Formula & Space group & Case & Theory & Remark & Result \\
\hline
wurtzite ZnO & P6_3mc, hexagonal & Os-for-Zn substitution, charge +1, spin 3/2, about Cs symmetry, nucleus: O with 4 Zn at 1.97 to 1.98 Å, 3.44 Å from the atom with the most spin & DFT-HSE06 & the ground state is unsure & net p-electron spin within the atom's projector augmented-wave sphere 0.017 electrons \\
amorphous Ga2O3 & - & O atom (bonded to 3 Ga; 2.98 Å from the defect) at interstitial H (charge -1; as H on metal; nearest metals Ga at 1.7 Å, Ga at 1.8 Å, Ga at 2.6 Å, Ga at 2.9 Å and Ga at 3.2 Å) & HSE06 on r²SCAN geometries & such values missed their lab check; a learned potential made the glass; usually not the lowest form at this charge & electric quadrupole coupling constant C_Q of the O-17 nucleus 7.12 MHz \\
Zn on Nb's site in amorphous NbN & - & mean over sites & RPBE on r²SCAN geometries & not checked against measurements; a learned potential made the glass; only 1 site gave a value; sites were chosen for an easy hop of the host's atom & dopant–vacancy pair binding energy, adjacent Nb vacancy, positive if attractive 0.02 eV; activation barrier for a jump into an adjacent vacant Nb site 0.13 eV; Ea(vacancy hop) − Ea(Nb self-hop), from barrier difference minus vacancy binding -1.97 eV \\
Mo(CH2CHCHCH2)(CH2CHCCH2) on Mo(110) with 8.0 preadsorbed O atoms per nm² & - & 1.12 nm² cell & rev-vdW-DF2 & this method missed its lab check on clean surfaces; the layer rearranges into a higher form than its reference, and a lower one may exist & formation energy relative to Mo(s), CH4(g) and H2(g) 7.45 eV \\
adsorbate-free GaN(10-10) at an in-plane lattice strain of −1.5% & - & reaction NH3(g) → NH2* + H* (dissociative adsorption; NH2 goes to the Ga atom and H to the N atom) at two bonded surface atoms (bare Ga and bare N), 1.28 nm² cell & rev-vdW-DF2//r²SCAN+rVV10 & r2SCAN+rVV10 missed its lab check on barriers; a state may be no true minimum & activation energy for the back reaction 1.10 eV \\
tetragonal W2N & I4_1/amd, tetragonal & isolated 0.64 nm thick (100) slab, 3 atomic layers, 300 K, current along [010] & PBEsol + non-self-consistent spin-orbit coupling on rescaled r²SCAN geometries & not checked against measurements & Sharvin conductance per unit width with EF shifted by -0.2 eV 4.11 G₀/nm; Sharvin conductance per unit width with EF shifted by -0.1 eV 5.20 G₀/nm; Sharvin conductance per unit width with EF shifted by +0.1 eV 3.90 G₀/nm; Sharvin conductance per unit width with EF shifted by +0.2 eV 4.61 G₀/nm \\
the reaction Rh(cod)(Cp)* → Rh(cyclo[CH2CH2CHCHCH2CHCHCH])(Cp)* + H* on Rh(211) precovered with 1.1 (Cp) per nm² & - & 1.78 nm² cell, cod: 1,5-cyclooctadiene & harmonic transition-state theory on RPBE//rev-vdW-DF2 & an adsorbate's ring lies on the surface, and has nearly left its metal; may be too fast, as any rise to the separated fragments isn't counted; the reactant is unbound in this method, so this means little & log10 k_fwd (s⁻¹) at 200 °C 8.3; log10 k_fwd (s⁻¹) at 300 °C 9.2; log10 k_fwd (s⁻¹) at 400 °C 9.8 \\
orthorhombic Ru2Si & Pnma, orthorhombic & isolated [001] wire in vacuum, 0.58 nm in diameter,, 15 atoms per repeat, as Ru10Si5 & RPBE on rescaled r²SCAN geometries & this method missed its lab check on elements' work functions; partly reconstructed from the ideal cut & Φ 4.42 eV \\
monoclinic ZrO2, space group P21/c, with Sc on 12.5% and Mo on 6.25% of cation sites & - & stress-free, one quasi-random Zr26Sc4Mo2O64 cell & DFT (LDA) & not checked against measurements & average ion-clamped dielectric constant ε∞ 5.57 \\
SiHCl* on Co/Si-terminated CoSi(100) with Si* preadsorbed at 13.7 nm⁻² & - & 1.17 nm² cell & rev-vdW-DF2 & - & shortest Si_ads–Si_surf distance 2.37 Å; intramolecular Si–H bond length of the adsorbed species 1.50 Å; intramolecular Si–Cl bond length of the adsorbed species 2.10 Å \\
cleavage of AlH(CH3)2* into Al(CH3)2* + H* on a RuAl(100) slab terminated by Al and pre-covered by 1.9 PF3 per nm² & - & 1.07 nm² cell & rev-vdW-DF2 & this method missed its lab check on clean surfaces' barriers; it may split as it lands & activation energy from the adsorbed reactant 0.91 eV \\
hydroxyl-terminated alpha-Al2O3(0001) with 5.1 terminal and 5.1 bridging OH groups per square nanometer & - & C atom (in C3H9Si; bonded to 3 H and Si; one of 3 alike) of reacted SiMe3Cl (split into C3H9Si (on O) and Cl (on Al)), coverage 0.73 per nm² & r²SCAN ΔSCF on r²SCAN+rVV10 geometries & not checked against measurements; other products may be lower & C 1s binding energy shift relative to C bonded to 3 H and one Si in gas-phase SiMe3Cl 0.31 eV; initial-state effect on the C 1s CLBE shift, referenced to C bonded to 3 H and Si in SiMe3Cl vapor 1.03 eV; relaxation contribution to the C 1s BE shift relative to C bonded to 3 H and Si in the free SiMe3Cl molecule -0.72 eV \\
regular O atom near the interface of Al2O3 on cation-terminated In0.5Ga0.5As(001) & - & 1.5 Å into the amorphous Al2O3 from interface 2, the lower cation-terminated (001) face of In0.5Ga0.5As against Al2O3, total charge +1, reaction: H in a bond of the channel → H on the interface's O & r²SCAN + harmonic transition-state theory & one path at one site in one model; the bonds that change differ from those named; only H's modes are counted; no tunnelling; not checked against measurements & ratio of forward rate constants for H and D, kf(H)/kf(D), at 125 °C 2.1; ratio of forward rate constants for H and D, kf(H)/kf(D), at 400 °C 1.7 \\
the gas-phase ligand exchange BH(CH3)2 + AlH3 → BH2CH3 + AlH2(CH3) & - & - & collision-limit rate theory on PW6B95-D3(BJ)//ωB97X-D3(BJ) & not checked against measurements; no saddle was found, and the real rate may be far lower; the pair may be trapped as a complex & log10 rate constant (upper bound, cm3 molecule-1 s-1, 100 °C, high-P limit) -9.8; log10 rate constant (upper bound, cm3 molecule-1 s-1, 200 °C, high-P limit) -9.6; log10 rate constant (upper bound, cm3 molecule-1 s-1, 300 °C, high-P limit) -9.4; log10 rate constant (upper bound, cm3 molecule-1 s-1, 400 °C, high-P limit) -9.3 \\
normal Si-O bond in the near-interface region of the HfO2/Si(001) stack & - & 0.4 Å into the Si from interface 1, the upper (001) face of Si against HfO2, total charge 0, reaction: among the atoms of Si-O + HF, a step that breaks Si-O, Hf-O, O-Hf, O-H, Hf-F, Hf-O, O-Hf, Hf-O and Hf-F and forms Si-F, O-H, O-Hf, O-Hf, Hf-O, Hf-O and O-Hf & r²SCAN + harmonic transition-state theory & one path at one site in one model; a more direct path may be much lower; may include a change elsewhere in the stack; only H's modes are counted, with one too many at the saddle; no tunnelling; not checked against measurements & ratio of forward rate constants for H and D, kf(H)/kf(D), at 125 °C 2.0; ratio of forward rate constants for H and D, kf(H)/kf(D), at 400 °C 1.5; reverse-rate isotope ratio, H over D, at T = 125 °C 2.0; reverse-rate isotope ratio, H over D, at T = 400 °C 1.5 \\
amorphous ternary oxide containing indium and gallium in a mole ratio of 1 to 5 & - & O atom (neighbours Ga at 1.83 Å (which has 4 O), Ga at 1.85 Å (4 O), Ga at 1.98 Å (5 O)), defect-free, quenched sample 1, 1 eV broadening, energy scale calibrated to ZnO's measured peak & r²SCAN with half a core hole & not checked against measurements; a learned potential made the glass & σ_abs at the only O K-edge peak 1.28 Mb \\
OH adsorbed on β-Si3N4(0001) carrying 6.0 Cl atoms and 6.0 NH groups per square nanometre & - & coverage 0.67 per nm², intact & r²SCAN+rVV10 & at best metastable, as a reacted form is lower in r2SCAN+rVV10 & q_ads (Bader, net) -0.16 e; vacuum level shift ΔE_vac due to adsorption -0.21 eV; absolute value of the Hirshfeld magnetic moment on the adsorbate 0.77 μB \\
monoclinic AuAl & P2_1/m, monoclinic & O at a vacancy of Au near Au on Al's site, replacing one 2e Al atom whose nearest neighbor is Au at 2.59 Å, cell with β = 92° & RPBE + defect scattering theory & not checked against measurements & orientationally averaged specific residual resistivity (dilute limit) 23.9 μΩ cm per at.% \\
non-crystalline In–Ga–Zn oxide with [In]:[Ga]:[Zn] = 1:3:6 & - & Zn atom (bonded to 4 O; to 5 O without the defect; 2.36 Å from the defect) at an O vacancy (charge 0; the missing O was bonded to 1 Ga and 3 Zn; nearest metals Ga at 1.6 Å, Zn at 1.6 Å, Zn at 2.1 Å, Zn at 2.4 Å and Ga at 3.4 Å) & HSE06 on r²SCAN geometries & such values missed their lab check; a learned potential made the glass & C_Q(⁶⁷Zn) 39.8 MHz \\
CH3CH2OH* dissociation to CH3CHOH* + H* on PF3/Ru(0001) with 2.9 PF3 species/nm² & - & 1.02 nm² cell & r²SCAN+rVV10//rev-vdW-DF2 & the same calculation in rev-vdW-DF2 missed its lab check on clean surfaces' barriers & activation energy from the adsorbed reactant 0.74 eV; activation energy of the reverse reaction from the separately adsorbed products 0.85 eV; coverage-induced shift of the transition-state energy from its clean-surface value, both relative to the gas phase -0.06 eV \\
one F atom replacing one O atom in amorphous In-Ga-Zn oxide (In:Ga:Zn atomic ratio 4:1:1) & - & - & DFT-HSE06 & a learned potential made the glass; not checked against measurements; the sites that gave a value needn't be typical; some of the neutral vacancies are shallow in r2SCAN, and may ionise in a larger cell & standard deviation over sites of the Fermi level, counted upwards from the conduction band minimum, at which the ion takes two electrons and parts into a neutral O vacancy and a distant ion (charge +1) 0.10 eV \\
a regular Al-O bond near the interface of Al2O3 on In-terminated InAs(001) & - & 2.4 Å into the amorphous Al2O3 from interface 1, the upper cation-terminated (001) face of InAs against Al2O3, total charge 0, reaction: among the atoms of Al-O + H2, a step that breaks O-Al, O-Al, Al-O, Al-O, Al-O, Al-O and H-H and forms In-H, Al-O, Al-O, O-Al and O-H & DFT-r2SCAN & one path at one site in one model; not checked against measurements & total-energy change from initial to final state 0.16 eV \\
bond cleavage in SiH3Cl* forming SiH3* + Cl* on Si-terminated tetragonal MoSi2(112) after preadsorption of 8.1 Cl atoms nm⁻² & - & 1.24 nm² cell & RPBE//rev-vdW-DF2 & the surface itself rearranges; the layer has a lower arrangement that the search missed; may include a further rebuilding of the surface; the reactant is unbound in this method, so this means little & activation energy from the adsorbed reactant 3.22 eV \\
non-crystalline In–Ga–Zn oxide with [In]:[Ga]:[Zn] = 2:1:1 & - & O atom (bonded to 4 In; 2.92 Å from the defect) at an O vacancy with one H 2.2 Å away (charge -1; as H on metal; the missing O was bonded to 1 In and 2 Ga; the metals nearest to the vacant site are Ga at 1.0 Å, Ga at 1.8 Å, In at 2.7 Å, In at 3.0 Å and Zn at 3.4 Å) & LAK on r²SCAN geometries & such values missed their lab check; a learned potential made the glass; metals trap two of the electrons, and in HSE06 such forms are almost never as stable as charge +1 & electric quadrupole coupling constant C_Q of the O-17 nucleus 1.33 MHz \\